Computed values

formula & space group & functional & bulk modulus [GPa] \\
\hline
BaAg₂AlS₄ & I222 & GGA-PBEsol & 56 \\